Task: estimate the GGA-PBE result for Ga8P5N3 (I-4m2, tetragonal).
Answer: ΔH_mix relative to GaN (F-43m) and GaP (F-43m) 209.0 meV per atom